Computed values

## Sc5VC4F4 (P3m1)
r2SCAN+rVV10 results
mean atomic volume: 11.9 Å³/atom

## Mg1 Rh6 Sb4 (P-6m2)
DFT (r2SCAN) results
mean atomic volume: 17.8 Å³/atom

## Li2FeF6 (P42/mnm)
r2SCAN+U results
mean atomic volume: 10.4 Å³/atom

## Fe2RhPt4Cu (P4mm)
DFT (r2SCAN) results
mean atomic volume: 14.0 Å³/atom

## KVO2 (I-42d)
r2SCAN+U results
mean atomic volume: 15.7 Å³/atom

## Ca3 La1 Sb3 (R3c)
DFT (PBEsol) results
mean atomic volume: 30.2 Å³/atom

## Rb3Co3F14 (C2/m)
r2SCAN+U results
mean atomic volume: 17.7 Å³/atom

## Mn2 S4 Zn1 (Fd-3m)
DFT (r2SCAN) results
mean atomic volume: 18.5 Å³/atom